Computed values

Q: What does HSE06@PBE give for Cs4AlNbBr12 (R-3m)?
A: The calculated band-gap energy is 1.7 eV.

Task: estimate the DFT (PBEsol) result for AlInAsSb (Pmm2, #25).
Answer: lowest Γ-point phonon frequency excluding acoustic modes (imaginary reported as negative) 53.73 cm-1